Crystal  Space group  Theory  Mean atomic volume [Å3/atom]
orthorhombic MgCd2Y3Cu3  Amm2, orthorhombic  OFR2  20.3